Calculated properties

Formula & Symmetry & Case & Functional & N(E) within ~0.2 eV of EF [states/eV per atom] \\
\hline
intermetallic TaZn3(0001) & P63/mmc, No. 194 & film thickness 11.1 Å & r2SCAN & 0.501 \\